* ordered ZrAs0.5P0.5 (R3m): LDA (remark: doubtful: it includes the strain energy of another functional's geometry) ΔE_f -1.4 eV atom⁻¹
* ScTaN2 (R3m): SevenNet-0 (machine-learned potential) ΔE_f -1.6 eV atom⁻¹
* ordered Mg0.5Zn0.5Se0.75Te0.25 (C2): vdW-DF ΔE_f -1.0 eV atom⁻¹
* TaVMoRh (F-43m): PET-OMat-S (machine-learned potential) ΔE_f -0.2 eV atom⁻¹